Calculated properties

compound, space group, case, theory, result
(11-20) Hf4Sb2AsP surface, P-3m1, d_slab = 3.8 Å, HSE06, D(E) averaged from about 0.2 eV below to about 0.2 eV above E_F 0.390 states/eV per atom
YPdZnGe2, I-4m2, "neutral Zn vacancy (VZn), simulation box of 25 atoms", r2SCAN+D3(BJ), D(E) averaged from about 0.4 eV below to about 0.4 eV above E_F 0.261 states/eV per atom